First-principles data

Task: estimate the LDA result for Ca3ZrCAs2 (#187) (remark: doubtful: it includes the strain energy of another functional's geometry).
Answer: energy of formation -0.54 eV per atom

Q: What does PBE+U give for Gd2Pd2Cd (#127)?
A: The energy of formation is -0.75 eV per atom.

Q: What does PBEsol give for Mg3Cd2O5 (#139)?
A: The energy of formation is -1.98 eV per atom.

Q: What does PBE give for La3V2B3C3 (#176)?
A: The energy of formation is -0.31 eV per atom.

Task: estimate the LAK result for NaLaHfTiO6 (#216).
Answer: energy of formation -3.47 eV per atom

Task: estimate the revPBE result for PdCo3Ge2Si2 (#6).
Answer: energy of formation -0.28 eV per atom

Task: estimate the PBE result for Ta4Cr2B (#227).
Answer: energy of formation -0.14 eV per atom

Q: What does SCAN give for Li2CoSnS4 (#42) (remark: doubtful: it includes the strain energy of another functional's geometry)?
A: The energy of formation is -0.92 eV per atom.